{"compound": "La2O2Sb2TiZn", "space_group": "No. 115", "method": "SevenNet-l3i5 (machine-learned potential)", "polycrystalline shear modulus in the Voigt-Reuss-Hill approximation [GPa]": 19.30, "E_VRH [GPa]": 52.45, "elastic tensor component C11 [GPa]": 97.33, "elastic tensor component C12 [GPa]": 58.80, "elastic tensor component C13 [GPa]": 50.49, "elastic tensor component C33 [GPa]": 64.45}